Computed values

amorphous InGaZnO4, O atom (bonded to 2 In and 2 Ga at 2.04 to 2.20 Å), defect-free, quenched sample 6 by LAK on r2SCAN geometries (remark: such values missed their lab check; a learned potential made the glass) => C_Q (e²qQ/h) of ¹⁷O 2.55 MHz
gaseous InMe2(OH), name: hydroxodimethylindium by r2SCAN-D4//ωB97X-D3(BJ) (remark: not checked against measurements) => ionisation energy (vertical) 9.17 eV, IP_ad 8.40 eV, adiabatic electron affinity 0.52 eV, vertical detachment energy of the anion 1.24 eV
CoAl (cobalt monoaluminide) [Pm-3m, no. 221], freestanding 1.2-nm-thick (110)-oriented thin film, 6 atomic layers, with 8.9 O atoms/nm² adsorbed in an ordered layer on the top face, 300 K, current along [1-10] by DFT-PBEsol (remark: not checked against measurements) => ballistic-limit G/W 4.54 G₀/nm, conductance per unit cross-section in the ballistic limit 0.294 ×10¹⁵ S/m², per-area ballistic conductance ratio (G/A)/(G/A)_bulk 0.673, σ/σ_bulk (same constant τ) 0.352, ballistic conductance ratio G/G_clean (same crystallographic direction) 0.694
Si vacancy with added 2 H near the interface of SiO2 on 4H-SiC(11-20), 2.3 Å into the 4H-SiC from interface 1 by DFT-HSE06 (remark: one site in one model) => net magnetic moment (spin only) in charge state -1 1 μ_B, peak single-atom spin from Hirshfeld population analysis, on C, in the -1 charge state 0.56 μ_B